Calculated properties

| Compound | Symmetry | System | Theory | Remark | Result | measured |
|---|---|---|---|---|---|---|
| PtMn | P4/mmm | +1% biaxial strain parallel to (100) | DFT-PBEsol | - | lattice constant c 3.734 Å; density 14.72 g/cm³; mean distance to the nearest neighbour 2.695 Å; shortest distance from Mn to its first shell of neighbours 2.695 Å; longest distance from Mn to its first shell of neighbours 2.769 Å; strain normal to the (100) plane -0.522 % | unstrained PtMn (β', CuAu I type (L1_0), P4/mmm): c = 3.66 Å |
| InPd4NiSn2 | Amm2 | - | DFT-PBEsol | - | density of states within about 0.2 eV of the Fermi level 0.506 states/eV per atom | - |
| corundum-type gallium(III) oxide | - | +1.2% biaxial strain parallel to (10-10) | GFN1-xTB (tight binding) | - | energy relative to the unstrained cell 1.395 meV/atom; mean in-plane stress, positive in tension 1.557 GPa | - |
| Nb11W | Immm | uniaxial strain ε = -1.5% along [010] | DFT-r2SCAN | - | lattice constant a 4.698 Å; lattice constant b 9.163 Å; lattice constant c 9.919 Å; density 9.379 g/cm³; mean distance to the nearest neighbour 2.801 Å; shortest distance from W to its first shell of neighbours 2.782 Å | - |
| BaZrSn2O7 | C2 | - | DFT-PBEsol | without LO-TO splitting | highest zone-center phonon 772 cm⁻¹ | - |
| Ni3AuS | Pm-3m | - | DFT-r2SCAN | - | density 9.731 g/cm³; mean distance to the nearest neighbour 2.222 Å; lattice constant a 4.104 Å; mean distance from the S site to its 6 nearest neighbours 2.052 Å | - |
| LaCsSe2 | R-3m | - | DFT-HSE06 | - | calculated smallest direct gap 3.278 eV; hole mass (harmonic mean over directions) 0.611 m_e | - |
| iron platinum | R-3m | - | RPA@PBEsol | doubtful: it includes the strain energy of another functional's geometry | energy relative to the P4/mmm structure 100.1 meV/atom | - |